| compound | symmetry | theory | formation energy referenced to the Cmmm phases of Sr3CaS4 and Ba3CaS4 [meV per atom] |
|---|---|---|---|
| Ba2SrCaS4 | #65 | vdW-DF-C09 | 40.15 |